Simulation summary

hybrid DFT (HSE06) predicts that BaLuO6I in P312, trigonal has a unit-cell parameter a of 5.552 angstrom, a c-axis length of 5.580 angstrom, a density of 5.966 g/cm^3, an avg. NN distance rNN of 2.009 angstrom, a shortest center-to-vertex distance in the O coordination polyhedron of 1.877 angstrom and a distance from O to its farthest first-shell neighbor of 1.877 angstrom. GLLB-SC predicts that wurtzite MgSe (-0.75% uniaxial strain along [11-20]) has a computed Eg^dir of 5.053 eV. In the lab, unstrained MgSe (zinc blende, F-43m) shows a band gap of 4.05 eV (300 K).